| Formula | Symmetry | Theory | Magnetic moment per atom [μ_B/atom] |
|---|---|---|---|
| Li5Mn4Ni3Sn4 | P-43m, cubic | r²SCAN | 1.1 |
| Ac4S3F2 | R-3m, rhombohedral | r2SCAN+rVV10 | 0.1 |
| PdHfF6 | R-3, rhombohedral | r²SCAN | 0.0 |
| Sr2MnZn2Sb2O2 | I4/mmm, tetragonal | r²SCAN | 0.0 |
| Cr5GaGe2 | I4/mcm, tetragonal | r²SCAN | 0.0 |
| SrZrSe3 | Pnma | GGA-PBE | 0.0 |
| Na6NiCl8 | Fm-3m, cubic | r2SCAN+U | 0.0 |
| YThB8 | Cmmm, orthorhombic | r²SCAN | 0.0 |